Computed values

r2SCAN meta-GGA run on Th4CHS (space group Imma) finished: magnetization M = 0.00 μ_B/atom
HSE06 hybrid DFT run on Tl2Pd3Se4 (space group P21/c) finished: magnetization M = 0.00 μ_B/atom
r2SCAN meta-GGA run on Sc3HfIr8Al4 (space group Pm-3m, cubic) finished: magnetization M = 0.00 μ_B/atom
r2SCAN+rVV10 run on gallium selenide (GaSe) (space group Pnnm, orthorhombic) finished: magnetization M = 0.00 μ_B/atom